According to r2SCAN meta-GGA, Sc$_{3}$PdCu$_{8}$ (P3m1) has a V$_{zz}$(Pd) of 1.23 ×10²¹ V/m², an EFG asymmetry parameter η at the Pd site of 0.00, a magnitude of e²qQ/h at the Pd site of 19.7 MHz and a frequency of the uppermost Pd NQR line of 5.90 MHz.
According to r2SCAN meta-GGA, Sr$_{2}$MgAg$_{3}$In$_{4}$ (P$\bar{4}$m2) has a plasma frequency ω$_{p}$ of 5.44 eV, a √⟨v_F²⟩ of 7.48 ×10⁵ m/s, an electrical resistivity times electron MFP of 13.0 ×10⁻¹⁶ Ω m², a minimum unscreened plasma frequency of 4.57 eV, a plasma frequency along the direction where it is highest of 5.83 eV and a resistivity × MFP along the best axis of 11.0 ×10⁻¹⁶ Ω m².
At the r2SCAN+U level, quadruple perovskite LaMn$_{3}$Cr$_{4}$O$_{12}$ shows a K/G of 1.92, a speed of sound (longitudinal) of 8.02 km s⁻¹, a transverse speed of sound of 4.45 km s⁻¹, an average acoustic velocity of 4.95 km s⁻¹, a Debye characteristic temperature of 681 K and a minimum lattice contribution to the thermal conductivity of 2.0 W/m-K.
According to r2SCAN+rVV10, Sm$_{2}$TmIn$_{3}$Te$_{6}$ (C2/m) has a density of states at the Fermi level with spin-orbit coupling of 0.02 per eV per atom.
At the r2SCAN meta-GGA level, AuNbS$_{2}$ (P$\bar{6}$m2) shows a density of states at the Fermi level with spin-orbit coupling of 0.05 per eV per atom.
At the r2SCAN meta-GGA level, Tl2CuAsO4 (P21/c) shows an electron effective mass along a direction 7° from [100] of 0.47 m_e, an effective mass of electrons along the crystallographic b axis of 0.83 m_e and an electron effective mass at 7° from the normal to the ab plane of 1.8 m_e.
At the r2SCAN+SOC level, NaAgCu$_{2}$Cl$_{4}$ (I$\bar{4}$2m) shows a r2SCAN E$_{g}$ w/ SOC of 1.10 eV.
At the r2SCAN+U level, Mn3ClF5 (Cmmm) shows a volume per atom of 14.4 Å³ per atom.
According to r2SCAN meta-GGA, RaY2Si2S8 (Cc, #9) has a V$_{zz}$(Ra) of 12.2 ×10²¹ V/m² and an EFG asymmetry parameter η at the Ra site of 0.33.
At the r2SCAN meta-GGA level, ordered Hf$_{1.5}$Zr$_{2.5}$N (Ibam) shows an elastic constant C$_{11}$ of 154 GPa, an elastic constant C$_{12}$ of 128 GPa, an elastic constant C$_{13}$ of 104 GPa, an elastic constant C$_{22}$ of 209 GPa, an elastic constant C$_{23}$ of 47.9 GPa and an elastic constant C$_{33}$ of 239 GPa.
According to r2SCAN+rVV10, SrBiSe3 (C2/m) has a magnitude of e²qQ/h at the Bi site of 308 MHz and a frequency of the uppermost Bi NQR line of 51.1 MHz.
At the r2SCAN meta-GGA level, RhPtZnGa (F$\bar{4}$3m) shows an orbital-resolved DOS at E$_{F}$ for Rh 4d (eV⁻¹ per Rh atom) of 1.12, an orbital-resolved DOS at E$_{F}$ for Pt 5d (eV⁻¹ per Pt atom) of 0.48, an orbital-resolved DOS at E$_{F}$ for Zn 3d (eV⁻¹ per Zn atom) of 0.008, an orbital-resolved DOS at E$_{F}$ for Ga 4s (eV⁻¹ per Ga atom) of 0.035 and an orbital-resolved DOS at E$_{F}$ for Ga 4p (eV⁻¹ per Ga atom) of 0.45.
According to r2SCAN meta-GGA, PdAg$_{5}$Au$_{2}$ (Cm) has a real dielectric function ε$_{1}$(633 nm) of -11 and an imaginary part of the dielectric function at 633 nm of 8.7.
According to r2SCAN meta-GGA, BaRh$_{2}$GaGe (I4mm) has an electron occupation of the 4p subshell per gallium atom of 2.2, a centre of gravity of the occupied Ga 4p states with respect to the Fermi energy of -2.47 eV, an electron occupation of the 4s subshell per germanium atom of 1.5, a centre of gravity of the occupied Ge 4s states with respect to the Fermi energy of -8.82 eV, an electron occupation of the 4p subshell per germanium atom of 2.9 and a centre of gravity of the occupied Ge 4p states with respect to the Fermi energy of -3.01 eV.
According to r2SCAN meta-GGA, ordered YIn$_{1.5}$Ga$_{1.5}$ (Pmmm) has a mean atoms-in-molecules (AIM) basin volume for Y of 16.3 Å^3, a mean atoms-in-molecules (AIM) basin volume for In of 24.9 Å^3 and a mean atoms-in-molecules (AIM) basin volume for Ga of 22.6 Å^3.
At the r2SCAN meta-GGA level, YPt$_{3}$Cu$_{2}$ (P6/mmm) shows an avg. Im ε$_{inter}$ for λ from 800 to 2500 nm of 39.